First-principles data

Compound & Symmetry & Method & Lowest optical-branch frequency at the BZ center (negative for an imaginary mode) [1/cm] & Mean high-frequency relative permittivity & n$_{avg}$ (long-wavelength limit, mean over directions) \\
\hline
triclinic CuPbAsO$_4$ & #2 & r2SCAN meta-GGA & 50.32 & 4.292 & 2.072 \\